Simulation summary

formula & system & theory & remark & result \\
\hline
bare Ag(111) & ordered monolayer of the amine C10H6F17N (R-NH2 → RNH2*, R = 1H,1H,2H,2H-perfluorodecyl), 2.32 molecules per nm², 1 per cell & rev-vdW-DF2 & this kind of calculation missed its lab check & height of the monolayer's topmost atom above that of the uncoated surface, excluding hydrogen atoms 10.6 Å \\
amorphous In-Ga oxide (In:Ga = 2:1) & O atom (bonded to 3 In and 1 Ga; 2.59 Å from the defect) at an O vacancy (charge 0; the missing O was bonded to 2 In and 2 Ga; nearest metals In at 1.8 Å, Ga at 1.8 Å, In at 2.1 Å, Ga at 2.3 Å and Ga at 3.7 Å) & HSE06 on r2SCAN geometries & such values missed their lab check; a learned potential made the glass & ¹⁷O QCC (C_Q) 4.15 MHz \\
O vacancy near the interface of HfO$_{2}$/SiO$_{2}$ on Si(001) & 0.4 Å on the a-SiO$_{2}$ side of interface 3, the second one between SiO$_{2}$ and HfO$_{2}$, at a site bonded to 2 Hf + 1 Si & r²SCAN & one site in one model; shallow levels aren't counted & stable charge state throughout the Si band gap 0.00 e \\
α-cristobalite SiO2(101) with 4.9 single silanols per nm² & surface O atom (bonded to Si, and to B of the adsorbate; 0.1 Å below the adsorbate-free surface's top heavy atom; one of 2 alike) beside the adsorbed product of the step O-H* + O-BCl2* → (O)2BCl* + HCl (earlier: BCl3 binds at O-H and loses Cl as HCl), coverage 0.61 per nm² & r2SCAN+rVV10 & the product may have lower forms & d_O-Si 1.64 Å; surface–adsorbate O–B bond length 1.36 Å \\